First-principles data

PET-OMat-S (machine-learned potential) run on rhombohedral ordered Sn0.5Si3.5Ge3C (R3m), ε_biax = +1.6% in the (0001) plane finished: E_strain = 5.444 meV atom⁻¹, average in-plane stress (σ_xx + σ_yy)/2 (tensile > 0) = 2.729 GPa
MACE-MPA-0 (machine-learned potential) run on tetragonal Ni6TaSb (P4/mmm) finished: V/N = 13 Å^3/atom
DFT-PBEsol run on rhombohedral Cu3CoPd4O8 (R-3m) finished: DOS within ~0.4 eV of E_F = 0.727 states/eV per atom, degree of spin polarisation around E_F = -3.29 %, maximum site-projected spin moment = 0.191 Bohr magnetons
MACE-MPA-0 (machine-learned potential) run on rhombohedral BAl4PSb4 (R3m) finished: lowest zone-centre optic mode frequency (negative when imaginary) = 38.90 cm^-1